Au2In2Sb [#164]
functional: r2SCAN+D4
remark: doubtful
density of states within about 0.2 eV of the Fermi level: 0.362 states/eV per atom

W3Nb [Cmcm]
functional: GGA-PBEsol
density of states within about 0.2 eV of the Fermi level: 0.356 states/eV per atom
shear modulus (Hill average): 134.3 GPa
Young's modulus (Hill average): 348.4 GPa
Poisson's ratio (Hill average): 0.297
longitudinal speed of sound in a polycrystal: 5.286 km/s
transverse speed of sound in a polycrystal: 2.840 km/s

RuNiAgAl2 [#107], +2.25% biaxial strain in (001), no Poisson relaxation
functional: r²SCAN
remark: doubtful: the average over energy may be far from the value at the Fermi level itself, and can even change the other way
density of states within about 0.2 eV of the Fermi level: 0.387 states/eV per atom

Y3Te2Se [#164]
functional: GGA-PBEsol
density of states within about 0.2 eV of the Fermi level: 0.621 states/eV per atom

LaZnCu4 [#216], fixed LaAuCu4 cell
functional: GGA-PBEsol
density of states within about 0.2 eV of the Fermi level: 0.498 states/eV per atom
Drude plasma energy (mean over directions): 4.219 eV
resistivity times mean free path, ρλ (mean over directions): 12.47 10⁻¹⁶ Ω m²

HfV2Al4 [#139], fixed HfV2Ga4 cell
functional: GGA-PBEsol
density of states within about 0.2 eV of the Fermi level: 0.459 states/eV per atom

Na2LiPb [#216]
functional: DFT-LDA
density of states within about 0.2 eV of the Fermi level: 0.501 states/eV per atom
mean Fermi velocity: 5.564 10⁵ m/s
shear modulus (Hill average): 10.01 GPa
Young's modulus (Hill average): 26.17 GPa
elastic constant C11: 27.84 GPa
elastic constant C12: 20.16 GPa

Sc2CSb [#194], fixed Ti2CSb cell
functional: HSE
density of states within about 0.2 eV of the Fermi level: 0.194 states/eV per atom

CrGeS2 [#166], fixed CrSnS2 cell
functional: r²SCAN
density of states within about 0.2 eV of the Fermi level: 0.483 states/eV per atom
mean Fermi velocity: 3.540 10⁵ m/s
spin polarisation near the Fermi level: 67.94 %
largest spin moment on one atom: 2.857 μB

LaAlGa2 [#164]
functional: GGA-PBEsol
density of states within about 0.2 eV of the Fermi level: 0.530 states/eV per atom

antiperovskite Sc3InN [#221], uniaxial ε_[110] = -3.6%, ε⊥ = 0
functional: optB88-vdW
density of states within about 0.2 eV of the Fermi level: 0.464 states/eV per atom
energy relative to the unstrained cell: 17.51 meV/atom
uniaxial stress, positive in tension: -9.027 GPa

Ni2In-type Mg2Si
functional: TM
density of states within about 0.2 eV of the Fermi level: 0.369 states/eV per atom

Zr3Ti3Sn2P [#189]
functional: r2SCAN+SOC
density of states within about 0.2 eV of the Fermi level: 0.356 states/eV per atom

TaRh [Pnma]
functional: GGA-PBEsol
density of states within about 0.2 eV of the Fermi level: 0.586 states/eV per atom
shear modulus (Hill average): 81.48 GPa
Young's modulus (Hill average): 219.7 GPa
Poisson's ratio (Hill average): 0.348
longitudinal speed of sound in a polycrystal: 4.819 km/s
transverse speed of sound in a polycrystal: 2.324 km/s

V3Mn [#123]
functional: LDA+SOC
density of states within about 0.2 eV of the Fermi level: 0.794 states/eV per atom
mean Fermi velocity: 4.591 10⁵ m/s

W2IrPt [#47]
functional: r²SCAN
density of states within about 0.2 eV of the Fermi level: 0.530 states/eV per atom
mean Fermi velocity: 5.007 10⁵ m/s
Drude plasma energy (mean over directions): 5.847 eV
resistivity times mean free path, ρλ (mean over directions): 9.837 10⁻¹⁶ Ω m²